Computed values

According to DFT (r2SCAN), CeLiCsO$_3$ (Cmcm) has a DOS effective mass m$_d$* of the conduction band of 18 m₀, an electron effective density of states (Nc) at 300 K of 1.9e+21 per cm³, an energy difference between the first and second conduction bands of 0.00 eV, an effective mass of holes of 1.9 m₀, a valence-band density-of-states effective mass of 5.3 m₀ and an effective density of states in the valence band at 300 K of 3e+20 per cm³.